First-principles data

Formula & System & Functional & Remark & Stable charge with the Fermi level at the VBM of 4H-SiC [e] & Stable charge with the Fermi level at the CBM of 4H-SiC [e] \\
\hline
Si vacancy near the SiO$_2$/4H-SiC(1$\bar{1}$00) interface & 4H-SiC region, 2.1 Å from interface no. 2, 4 C in the site's first coordination shell & HISS & one site in one model; shallow levels aren't counted; the defect moves or rebonds away from this site; includes a wider rearrangement of the stack & 2 & -3 \\